| formula | symmetry | method | remark | energy of mixing from In3GaAl2N6 and In3GaSc2N6 in the Cm structure [meV/atom] |
|---|---|---|---|---|
| monoclinic AlScGaIn3N6 | Cm | WC | doubtful: it includes the strain energy of another functional's geometry | 0.005 |